According to optB88-vdW//rev-vdW-DF2, AlCp adsorbed on Al-terminated Ni2Al3(10-11) (remark: the same calculation in rev-vdW-DF2 missed its lab check on binding energies) has a Gibbs free energy change on adsorption (harmonic) at 200 °C and 10 Pa of -0.50 eV, a Gibbs free energy change on adsorption (harmonic) at 300 °C and 10 Pa of -0.26 eV and a Gibbs free energy change on adsorption (harmonic) at 400 °C and 10 Pa of -0.03 eV. According to PBEsol on r2SCAN geometries, Be migration by the interstitial mechanism in TaSi2 [P6222] (remark: not checked against measurements) has a migration energy along [100] of 1.75 eV, a migration barrier in all three dimensions of 2.22 eV and a highest saddle-point energy along the Be diffusion path relative to bulk Be of 3.53 eV. According to a collision-limit estimate on CCSD(T)//PBE0-D3(BJ), the gas-phase reaction InMe2(CF3) → InMe(CF3) + Me (remark: not checked against measurements) has an upper limit of log10 k∞ (k∞ in s⁻¹) at 200 °C of -11.5, an upper limit of log10 k∞ (k∞ in s⁻¹) at 300 °C of -6.3 and an upper limit of log10 k∞ (k∞ in s⁻¹) at 400 °C of -2.7. At the ωB97M-V/SMD//B3LYP-D4 level, Si–N bond cleavage by F⁻ in the silicon nitride cluster model Si(NH2)3-NH2 in aqueous solution (4 additional explicit water molecules, 1 M etchant, associative mechanism) (remark: this method missed its lab check) shows a free energy of the pre-reaction complex with respect to the isolated reactants at 25 °C of 22.4 kJ mol⁻¹, a ΔG of TS1 for Si-F bond formation at 25 °C with respect to the separate reactants of 52.9 kJ mol⁻¹, a relative free energy ΔG of the adduct IM1 at 25 °C (separated reactants taken as zero) of 44.8 kJ mol⁻¹, a Gibbs free energy of the second transition state (H transfer) relative to the separated reactants at 25 °C of 48.7 kJ mol⁻¹, a G(INT2, adduct) − G(separated reactants) at 25 °C of 28.8 kJ mol⁻¹ and a ΔG(separated reactants → adduct IM3) at 25 °C of 29.4 kJ mol⁻¹. At the PBE0-D3(BJ) on r2SCAN+rVV10 geometries level, one N2 molecule in SiOₓ (amorphous, x = 1.5, cell formula Si44O66) (min.-energy site, 1 cell, d(center–nearest atom) = 3.11 Å in pristine glass, min. contact d(N···O) = 3.08 Å) (remark: not checked against measurements; the glass is a bond-switching model) shows an incorporation energy relative to the isolated gas species (negative if bound) of -0.27 eV. According to PBE0-D3(BJ)//ωB97X-D3(BJ), the gas-phase dissociative electron attachment e⁻ + Zr(OMe)3(OSiMe3) → Zr(OMe)2(OSiMe3) + OCH3⁻ (remark: not checked against measurements) has a thermochemical threshold at 0 K of 3.32 eV. According to DFT (PBEsol), perovskite BaTiO3:La,Sc (1 La_Ba + 1 Sc_Ti per 8 f.u.) (SG R3m, 1 SQS cell, unstressed) (remark: not checked against measurements) has a frequency of the lowest optical mode at Γ in the 40-atom cell without LO-TO splitting of 68 cm-1 and a maximum optical phonon frequency at Γ (40-atom cell, LO–TO splitting neglected) of 775 cm-1. At the ωB97M-V/SMD//B3LYP-D4 level, the H3O⁺ acid hydrolysis of the Si-H bond in Si(SiH3)(OH)2-H in aqueous solution (Si cluster model) (adduct-free direct pathway, 1 M etchant, 3 added explicit waters) (remark: this method missed its lab check; probably too high, as the hydronium must stay beside the bond) shows a Δ‡G at 25 °C (greatest increase from the reactants or any preceding local minimum) of 113.7 kJ mol⁻¹, a base-10 logarithm of the per-bond Eyring rate in s⁻¹ at 25 °C and an etchant concentration of 1 mol L⁻¹ of -7.1 and a common logarithm of the per-bond second-order rate constant k_2 in L mol⁻¹ s⁻¹ (Eyring theory, 25 °C, infinite dilution) of -7.1.